Calculated properties

DFT (PBEsol) predicts that monoclinic AlInGaScO6 (#8) has a mean atomic volume of 11.8 Å³ per atom. DFT-LDA predicts that a 2D sheet of ordered GeS0.5Se0.5 (+0.5% in-plane uniaxial strain perpendicular to the shortest lattice vector) has an ionization potential of 4.47 eV. HSEsol gives tetragonal TiHfSi2O8 (#119) (-2.4% isotropic strain within the (001) plane) a calculated bandgap of 4.22 eV. DFT (PBE) predicts that NaLiTa2O6 (R3) (remark: doubtful) has a CBM effective mass of 2.62 m_e. MACE-MPA-0 (machine-learned potential) predicts that fluorite-type NiSi2 (remark: without LO-TO splitting) has an ω_max(Γ) of 269 cm⁻¹. SCAN gives hexagonal SnPtLu (#189) (+3% isotropic strain within the (0001) plane) a N(E) within ~0.2 eV of E_F of 0.284 states/eV per atom. DFT (PBE) predicts that orthorhombic Pt2CoSi6 (#71) has a ΔE_f of -0.44 eV/atom. AM05 gives CdZnS2 (P3m1) a mean atomic volume of 22.4 Å³ per atom.